Calculated properties

Calculations on Si3As4O12 (C2) with r2SCAN meta-GGA yield a theoretical E_g (direct) of 4.18 eV and a theoretical electronic band gap E_g with SOC included of 4.13 eV. With r²SCANh, we obtain for LiNbO3-type zinc metatitanate a theoretical E_g (direct) of 4.30 eV, a D_calc of 5.26 g/cm^3 and a formation energy with respect to competing phases of 35 meV atom⁻¹. In experiments on ZnTiO3 (R-3), the band gap is 3.06 eV and the density is 5.16 g/cm³. Calculations on Ga1 Mo4 S4 Se4 (F4̄3m) with HSE06 hybrid DFT yield a theoretical E_g (direct) of 0.99 eV. With HSE06 hybrid DFT, we obtain for Nb1 O6 Ta1 Zn1 (P1) a theoretical E_g (direct) of 5.40 eV, a theoretical electronic band gap E_g with SOC included of 5.18 eV, a D_calc of 6.09 g/cm^3 and a formation energy with respect to competing phases of 61 meV atom⁻¹.